DFT results

[r2SCAN+rVV10] Rb₂CdPH (No. 11): mean Bader basin volume (Rb) = 30.6 Å³, mean Bader basin volume (Cd) = 25.4 Å³, mean Bader basin volume (P) = 41.0 Å³, mean Bader basin volume (H) = 15.2 Å³
[DFT-r2SCAN] MnAlPa2O8 (C2/m): formation energy = -3.23 eV per atom
[DFT-r2SCAN] Ti₄W₂C₃P₃ (No. 15): interband ε2 (3 eV) = 15, interband ε2 (5 eV) = 11
[DFT-r2SCAN] YCu₄ (No. 139): electrons per atom (filled shells, Y 4d) = 2.5, band centre from the Fermi level (filled shells, Y 4d) = -2.61 eV, electrons per atom (filled shells, Cu 3d) = 9.8, band centre from the Fermi level (filled shells, Cu 3d) = -3.03 eV
[r2SCAN+rVV10] Na3CeBi3Se8 (R-3m): mean Bader charge (Na) = 0.86 e, mean Bader charge (Ce) = 1.84 e, mean Bader charge (Bi) = 1.20 e, mean Bader charge (Se) = -1.00 e
[DFT-r2SCAN] K₅RhO₄ (No. 59): volume = 17.9 Å³ per atom
[DFT-r2SCAN] Pd₁₂Pt₃In (No. 123): electrons per atom (filled shells, Pd 4d) = 9.3, band centre from the Fermi level (filled shells, Pd 4d) = -2.62 eV, electrons per atom (filled shells, Pt 5d) = 9.0, band centre from the Fermi level (filled shells, Pt 5d) = -2.92 eV, electrons per atom (filled shells, In 5s) = 1.1, band centre from the Fermi level (filled shells, In 5s) = -6.34 eV
[DFT-r2SCAN] LaZn₂ (No. 194): interband ε2 (3 eV) = 7.9, interband ε2 (5 eV) = 8.6